Simulation summary

## gas-phase reaction Ru(C2H5)Cp(CO)2 + Si(CH3)(OSiH3)3 → Ru(CH3)Cp(CO)2 + Si(OSiH3)3(CH2CH3), second reactant: a molecular model of a methyl; surface modeled: a low-k organosilicate
ωB97X-D3(BJ) results
length of the new ruthenium–carbon bond in the first reaction product: 2.12 Å
Mayer bond order of the new Ru-C bond in the first product: 0.94
Hirshfeld charge of Ru in the first product: 0.33 e
new Si–C bond length in the second product: 1.84 Å
Mayer bond order of the second product's new silicon–carbon bond: 1.16
Hirshfeld (stockholder) charge on the reaction-centre Si of the second product: 0.56 e